Computed values

Q: What does DFT (r2SCAN) give for Mo5 Nb4 Ta1 (P4/mmm)?
A: The width of hyperbolic range is 0.00 eV and the mean interband ε2 from 800 to 2500 nm is 31.

Task: estimate the DFT (r2SCAN) result for Al1 La1 Mg1 (P6$_{3}$/mmc).
Answer: colour CIELAB (L*) 83, colour CIELAB (a*) -2, colour CIELAB (b*) -3 and colour CIELAB (C*) 3

Q: What does DFT (r2SCAN) give for Al1 La1 Zn1 (Imm2)?
A: The shear modulus is 42.2 GPa, the Young's modulus is 101 GPa, the Poisson ratio is 0.20, the density is 5.57 g/cm³, the hydrostatic bulk modulus is 55.6 GPa and the universal anisotropy index is 0.47.

Task: estimate the r2SCAN shifted to the HSE06 gap result for B2 Gd1 Na3 O6 (P2$_{1}$/c).
Answer: onset of direct absorption at 1 per μm 6.09 eV, calculated onset above band gap 0.45 eV, onset of direct absorption at 10 per μm 6.80 eV, direct absorption at 589 nm 0.00 per μm and efficiency of an ideal solar cell 0.5 μm thick by direct absorption 0.0 %

Q: What does DFT (r2SCAN) give for Ca3AlSn2 (Pnma)?
A: The volume is 30 Å³ per atom.

Q: What does hybrid DFT (HSE06) give for B4 O12 Sc3 Tl1 (R32)?
A: The calculated band gap is 2.8 eV.

Q: What does r2SCAN+rVV10 give for Nd1 Te2 (P4/nmm)?
A: The permittivity at 633 nm (ε1) is 5.5 and the permittivity at 633 nm (ε2) is 3.9.

Task: estimate the DFT (r2SCAN) result for Ca2 Fe1 N2 (C2/m).
Answer: bulk modulus 80 GPa

Q: What does DFT (r2SCAN) give for As1 C1 Hf1 Ta1 (P-6m2)?
A: The mean Bader charge (Hf) is 1.82 e, the mean Bader charge (Ta) is 1.62 e, the mean Bader charge (C) is -2.09 e and the mean Bader charge (As) is -1.34 e.

Q: What does DFT (r2SCAN) give for Ni5 Rh2 W1 (C2/m)?
A: The sizes of spin moments (with spin-orbit coupling, Rh) is 0.33 μB.

Q: What does DFT (r2SCAN) give for Ca1 Cd1 Sn1 (P-62m)?
A: The plasmonic quality −ε1/ε2 at 633 nm is 0.03, the sunlight absorbed by an opaque piece is 43 %, the daylight through a 10 nm film is 15 %, the width of hyperbolic range is 0.00 eV and the mean interband ε2 from 800 to 2500 nm is 13.

Q: What does DFT (r2SCAN) give for Co2 Ir1 Zr5 (I4/mcm)?
A: The electrons per atom (filled shells, Zr 4d) is 3.1, the band centre from the Fermi level (filled shells, Zr 4d) is -2.10 eV, the electrons per atom (filled shells, Co 3d) is 7.9, the band centre from the Fermi level (filled shells, Co 3d) is -1.92 eV, the electrons per atom (filled shells, Ir 5d) is 7.9 and the band centre from the Fermi level (filled shells, Ir 5d) is -3.34 eV.

Q: What does r2SCAN+U give for Co1 K2 O6 Pt2 (C2/m)?
A: The volume is 14 Å³ per atom.

Q: What does DFT (r2SCAN) give for Ga3 Zr1 (I4/mmm)?
A: The states at the Fermi level is 0.26 per eV per atom.

Task: estimate the r2SCAN+rVV10 result for Ce3 Li1 Rb4 Te8 (R-3m).
Answer: nearest neighbours (Ce–Te) 3.11 Å, nearest neighbours (Li–Te) 3.15 Å and nearest neighbours (Rb–Te) 3.61 Å

Q: What does r2SCAN+rVV10 give for Bi2 Hg1 Sn2 (C2/m)?
A: The mean Bader basin volume (Hg) is 26.8 Å³, the mean Bader basin volume (Sn) is 27.0 Å³ and the mean Bader basin volume (Bi) is 31.5 Å³.